Simulation summary

[r²SCAN] Zn₂GaSbO₆ (R3): formation energy = -1.72 eV/atom
[r²SCAN+rVV10] Tl₄PbI₆ (P4/mnc): formation energy = -0.73 eV/atom
[r²SCAN] PbFCl-type calcium fluorobromide (P4/nmm): formation energy = -3.31 eV/atom
[r²SCAN] Pt₂Ge₆Ir₂S₇ (Cmc2₁): formation energy = -0.57 eV/atom
[r²SCAN] Cs₂LiTlF₆ (P3̄m1): formation energy = -2.65 eV/atom
[r²SCAN] NaVMoO₆ (P3): formation energy = -2.29 eV/atom
[vdW-DF3-opt2] NaLiO (P63/mmc): formation energy = -1.61 eV/atom
[r²SCAN] YCdTl₂ (Fm3̄m): formation energy = -0.18 eV/atom
[r²SCAN+rVV10] NaZr₂AsTe₂ (R3̄m): formation energy = -1.24 eV/atom
[r²SCAN] YCu₂Si₂ (I4/mmm): formation energy = -0.64 eV/atom
[r²SCAN+rVV10] potassium sulfide (Fm3̄m): formation energy = -1.27 eV/atom; vs experiment: formation enthalpy = -88 kcal/mol (298 K)
[r²SCAN] PbO (P4/nmm): formation energy = -1.25 eV/atom; vs experiment: formation enthalpy = -217.3 kJ/mol (litharge, 298 K)
[r²SCAN+rVV10] TlPt₂S₃ (R3̄m): formation energy = -0.52 eV/atom
[HSE06+D3] BiInTeSe₂ (P6₃mc): formation energy = -0.47 eV/atom
[r²SCAN] Li₂CaMg₂Cd₅ (P4/mmm): formation energy = -0.21 eV/atom
[r²SCAN] CaIn₇Sn (Cm): formation energy = -0.16 eV/atom